DFT results

Compound, Theory, Remark, Threshold voltage shift ΔV_th [V], Thickness increase [Å], Energy per cation with respect to the bulk crystalline oxide [eV]
"(Sn,Sc)O_x-inserted amorphous SiO₂/HfO₂ (inserted cations: 75% Sn, 25% Sc)", r²SCAN, a learned potential made the glass, -0.063, 2.64, 0.592